formula & symmetry & functional & volumetric mass density [g/cc] & mean nearest-neighbour (NN) spacing [Å] & lattice constant a [Å] & unit-cell parameter b [Å] & unit cell dimension c [Å] & average nearest-neighbor distance at the 4-coordinate Ni site [Å] \\
\hline
orthorhombic Ir2 La2 Ni1 & Immm, No. 71 & r²SCAN & 11.40 & 2.714 & 4.278 & 5.674 & 8.652 & 2.541 \\